{"formula": "bixbyite yttrium sesquioxide", "case": "Fe atom occupying an Y lattice site (Fe_Y), charge -2, spin 3/2, on the Y site with 6 O at a mean 2.28 Å, about C1 symmetry, nucleus: O with 4 Y at 2.22 to 2.29 Å, 3.72 Å from the atom with the most spin", "xc": "DD-PBE0 on HSE06 geometries", "isotropic ¹⁷O HFCC [MHz]": 3.90, "A_dip(¹⁷O) (A∥ = A_iso + 2A_dip) [MHz]": 0.72, "spin-up minus spin-down electron count in the atom's Voronoi cell [electrons]": -0.047}
{"formula": "hexagonal lanthanum sesquioxide", "sg": "P-3m1", "case": "F atom occupying an O lattice site paired with a Sr atom occupying a La lattice site (F_O–Sr_La), charge +1, spin 1/2, on the O site with 6 La at a mean 2.73 Å, about C1 symmetry, nucleus: O with 3 La at 2.34 to 2.49 Å and 1 Sr at 2.43 Å, 3.06 Å from the atom with the most spin", "xc": "DD-PBE0 on HSE06 geometries", "remark": "a lower, rearranged state exists", "isotropic ¹⁷O HFCC [MHz]": -5.76, "A_dip(¹⁷O) (A∥ = A_iso + 2A_dip) [MHz]": -9.00, "oxygen-17 quadrupole coupling constant (QCC) [MHz]": -1.62, "spin-up minus spin-down electron count in the atom's Voronoi cell [electrons]": 0.052}
{"formula": "HfZrO4", "sg": "Pc", "case": "Al on Zr's site next to interstitial H, polar orthorhombic phase, Hf and Zr in alternate (001) planes, charge +1, spin 1/2, about C1 symmetry, nucleus: O with 1 Al at 1.97 Å, 2 Hf at 2.16 to 2.27 Å and 1 Zr at 2.39 Å, 2.53 Å from the atom with the most spin", "xc": "PBEsol on HSE06 geometries", "remark": "a lower, rearranged state exists", "isotropic ¹⁷O HFCC [MHz]": -3.21, "A_dip(¹⁷O) (A∥ = A_iso + 2A_dip) [MHz]": -5.22, "oxygen-17 quadrupole coupling constant (QCC) [MHz]": -1.07, "spin-up minus spin-down electron count in the atom's Voronoi cell [electrons]": 0.031}
{"formula": "α-aluminum(III) oxide", "case": "C atom occupying an O lattice site paired with an Y atom occupying an Al lattice site (C_O–Y_Al), charge 0, spin 1, about C1 symmetry, nucleus: O with 4 Al at 1.85 to 1.97 Å, 2.65 Å from the atom with the most spin", "xc": "DD-PBE0 on HSE06 geometries", "isotropic ¹⁷O HFCC [MHz]": -15.7, "A_dip(¹⁷O) (A∥ = A_iso + 2A_dip) [MHz]": -3.68, "oxygen-17 quadrupole coupling constant (QCC) [MHz]": 2.18, "spin-up minus spin-down electron count in the atom's Voronoi cell [electrons]": 0.045}
{"formula": "m-hafnium(IV) oxide", "case": "Ba atom occupying a Hf lattice site paired with an O vacancy (Ba_Hf–V_O), charge -3, spin 1/2, on the O site with 3 Hf at a mean 2.08 Å, about C1 symmetry, nucleus: O with 4 Hf at 2.13 to 2.23 Å, 5.32 Å from the atom with the most spin", "xc": "PBEsol on HSE06 geometries", "isotropic ¹⁷O HFCC [MHz]": -10.3, "A_dip(¹⁷O) (A∥ = A_iso + 2A_dip) [MHz]": -0.77, "oxygen-17 quadrupole coupling constant (QCC) [MHz]": -1.04, "spin-up minus spin-down electron count in the atom's Voronoi cell [electrons]": 0.007}
{"formula": "quartz (silicon(IV) oxide)", "sg": "P3221", "case": "interstitial Ir atom (Ir_i), charge 0, spin 1/2, about C1 symmetry, nucleus: O with 2 Si at 1.61 to 1.63 Å, 2.71 Å from the atom with the most spin", "xc": "HSE", "isotropic ¹⁷O HFCC [MHz]": -45.1, "A_dip(¹⁷O) (A∥ = A_iso + 2A_dip) [MHz]": -5.43, "oxygen-17 quadrupole coupling constant (QCC) [MHz]": -5.30, "electric field gradient asymmetry parameter": 0.47, "spin-up minus spin-down electron count in the atom's Voronoi cell [electrons]": 0.049, "atomic s spin population ρ_s (PAW sphere) [electrons]": 0.005}
{"formula": "rutile SnO2", "sg": "P42/mnm", "case": "In on Sn's site next to Sb on Sn's site, charge +1, spin 1/2, about Cs symmetry, nucleus: O with 2 Sn at 2.15 to 2.17 Å and 1 In at 2.28 Å, with the most spin", "xc": "DD-PBE0 on HSE06 geometries", "isotropic ¹⁷O HFCC [MHz]": -51.5, "A_dip(¹⁷O) (A∥ = A_iso + 2A_dip) [MHz]": -131, "oxygen-17 quadrupole coupling constant (QCC) [MHz]": -13.5, "spin-up minus spin-down electron count in the atom's Voronoi cell [electrons]": 0.893}
{"formula": "cubic diindium trioxide", "case": "Co atom occupying an In lattice site (Co_In), charge -1, spin 3/2, on the In site with 6 O at a mean 2.19 Å, about C2 symmetry, nucleus: O with 3 In at 2.11 to 2.19 Å and 1 Co at 2.21 Å, 2.21 Å from the atom with the most spin, mean of 2 alike", "xc": "HSE", "isotropic ¹⁷O HFCC [MHz]": -10.7, "A_dip(¹⁷O) (A∥ = A_iso + 2A_dip) [MHz]": -2.13, "oxygen-17 quadrupole coupling constant (QCC) [MHz]": -1.60, "electric field gradient asymmetry parameter": 0.30, "spin-up minus spin-down electron count in the atom's Voronoi cell [electrons]": 0.033, "atomic s spin population ρ_s (PAW sphere) [electrons]": 0.004}
{"formula": "orthorhombic disilicon dinitride oxide", "sg": "Cmc21", "case": "P atom occupying a Si lattice site paired with a P atom occupying a Si lattice site (P_Si–P_Si), charge -1, spin 1/2, about C1 symmetry, nucleus: O with 2 Si at 1.62 Å, 3.16 Å from the atom with the most spin", "xc": "DD-PBE0 on HSE06 geometries", "remark": "this charge is never the stable one", "isotropic ¹⁷O HFCC [MHz]": -15.3, "A_dip(¹⁷O) (A∥ = A_iso + 2A_dip) [MHz]": -3.46, "oxygen-17 quadrupole coupling constant (QCC) [MHz]": -5.58, "spin-up minus spin-down electron count in the atom's Voronoi cell [electrons]": 0.038}
{"formula": "MgO", "sg": "Fm-3m", "case": "Ga on Mg's site next to Ti on Mg's site, charge -1, spin 1, about C2v symmetry, nucleus: O with 5 Mg at 2.03 to 2.11 Å and 1 Ti at 2.20 Å, 2.2 Å from the atom with the most spin, mean of 2 alike", "xc": "HSE", "isotropic ¹⁷O HFCC [MHz]": 0.65, "A_dip(¹⁷O) (A∥ = A_iso + 2A_dip) [MHz]": 1.87, "oxygen-17 quadrupole coupling constant (QCC) [MHz]": -0.44, "electric field gradient asymmetry parameter": 0.88, "spin-up minus spin-down electron count in the atom's Voronoi cell [electrons]": 0.058, "PAW-sphere p spin population of the atom [electrons]": 0.017}
{"formula": "monoclinic zirconium(IV) oxide", "case": "Sc atom occupying a Zr lattice site paired with a Sc atom occupying a Zr lattice site (Sc_Zr–Sc_Zr), charge -1, spin 1/2, about C1 symmetry, nucleus: O with 2 Zr at 2.02 to 2.05 Å and 1 Sc at 2.15 Å, 2.76 Å from the atom with the most spin", "xc": "DD-PBE0 on HSE06 geometries", "remark": "this charge is never the stable one", "isotropic ¹⁷O HFCC [MHz]": -2.82, "A_dip(¹⁷O) (A∥ = A_iso + 2A_dip) [MHz]": -4.15, "oxygen-17 quadrupole coupling constant (QCC) [MHz]": 0.72, "spin-up minus spin-down electron count in the atom's Voronoi cell [electrons]": 0.022}
{"formula": "rutile germanium(IV) oxide", "case": "Ni atom occupying a Ge lattice site (Ni_Ge), charge -1, spin 1/2, about D2h symmetry, nucleus: O with 2 Ge at 1.81 Å and 1 Ni at 2.00 Å, 2.0 Å from the atom with the most spin, mean of 2 alike", "xc": "HSE", "isotropic ¹⁷O HFCC [MHz]": -88.0, "A_dip(¹⁷O) (A∥ = A_iso + 2A_dip) [MHz]": -11.3, "oxygen-17 quadrupole coupling constant (QCC) [MHz]": 7.65, "electric field gradient asymmetry parameter": 0.45, "spin-up minus spin-down electron count in the atom's Voronoi cell [electrons]": 0.065, "atomic s spin population ρ_s (PAW sphere) [electrons]": 0.010}
{"formula": "rutile titanium(IV) oxide", "case": "Mn atom occupying a Ti lattice site (Mn_Ti), charge -2, spin 5/2, about D2h symmetry, nucleus: O with 2 Ti at 1.85 to 1.88 Å and 1 Mn at 2.11 Å, 2.11 Å from the atom with the most spin, mean of 4 alike", "xc": "HSE", "isotropic ¹⁷O HFCC [MHz]": -6.90, "A_dip(¹⁷O) (A∥ = A_iso + 2A_dip) [MHz]": -0.80, "oxygen-17 quadrupole coupling constant (QCC) [MHz]": 1.32, "electric field gradient asymmetry parameter": 0.62, "spin-up minus spin-down electron count in the atom's Voronoi cell [electrons]": 0.037, "atomic s spin population ρ_s (PAW sphere) [electrons]": 0.003}
{"formula": "hafnon (hafnium(IV) silicate)", "case": "La atom occupying a Hf lattice site paired with an interstitial H atom (La_Hf–H_i), charge +2, spin 1, about C1 symmetry, nucleus: O with 1 Si at 1.64 Å and 1 Hf at 2.07 Å, 6.67 Å from the atom with the most spin", "xc": "HSE", "remark": "the defect's images may have set the spin's place", "isotropic ¹⁷O HFCC [MHz]": -32.4, "A_dip(¹⁷O) (A∥ = A_iso + 2A_dip) [MHz]": -43.3, "oxygen-17 quadrupole coupling constant (QCC) [MHz]": -8.52, "electric field gradient asymmetry parameter": 0.85, "spin-up minus spin-down electron count in the atom's Voronoi cell [electrons]": 0.526, "atomic s spin population ρ_s (PAW sphere) [electrons]": 0.012}
{"formula": "beta-Ga2O3", "sg": "C2/m", "case": "Li on Ga's site next to N on O's site, charge +1, spin 1, on the Ga site with 4 O at a mean 1.84 Å and the O site with 3 Ga at a mean 1.91 Å, about C1 symmetry, nucleus: O with 3 Ga at 1.84 to 1.92 Å, 2.61 Å from the atom with the most spin", "xc": "DD-PBE0 on HSE06 geometries", "isotropic ¹⁷O HFCC [MHz]": -7.98, "A_dip(¹⁷O) (A∥ = A_iso + 2A_dip) [MHz]": -2.27, "oxygen-17 quadrupole coupling constant (QCC) [MHz]": 7.07, "spin-up minus spin-down electron count in the atom's Voronoi cell [electrons]": 0.026}
{"formula": "wurtzite ZnO", "sg": "P63mc", "case": "Li on Zn's site next to Mg on Zn's site, charge 0, spin 1/2, about Cs symmetry, nucleus: O with 1 Li at 1.88 Å and 3 Zn at 1.94 to 1.95 Å, 3.41 Å from the atom with the most spin, mean of 2 alike", "xc": "DD-PBE0 on HSE06 geometries", "isotropic ¹⁷O HFCC [MHz]": -2.06, "A_dip(¹⁷O) (A∥ = A_iso + 2A_dip) [MHz]": -3.43, "oxygen-17 quadrupole coupling constant (QCC) [MHz]": 2.76, "spin-up minus spin-down electron count in the atom's Voronoi cell [electrons]": 0.019}